First-principles data

Within r2SCAN+rVV10, MgLi₂SiTe₂Se₂ in Pmn2₁ is found to have a formation energy of -0.90 eV/atom.
Within DFT-HSE06, Be9Al22Si9As40 in P2 is found to have a magnetic moment of 0.00 μB/atom.
Within r2SCANh, Pa₂PbO₆ in P3̄1m is found to have a volume of 17.1 Å³/atom.
AgMgBeAlTe4 in I-4 was studied in a search for surface states (r2SCAN+rVV10) (remark: may differ on a face or cut of like energy), where its computed part of the gap that surface states fill equals 0.30 eV, its computed reach of filled surface states into the gap equals 0.00 eV and its computed reach of empty surface states into the gap equals 0.30 eV.
Within r2SCAN+rVV10, RaHfN2 in R-3m is found to have a bulk modulus of 151 GPa.
Hg3CrO6 in R3m was studied in r2SCAN+rVV10, where its density equals 8.23 g/cm³ and its cohesive energy equals 3.28 eV/atom.
clinopyroxene ZnSiO3 in C2/c was studied in DFT-r2SCAN, where its bulk modulus equals 87 GPa. Experiment gives it a bulk modulus of 75 GPa (clinopyroxene HT-C2/c).
Within DFT-HSE06, HgPtS2 in P21/c is found to have a computed least direct gap of 2.31 eV.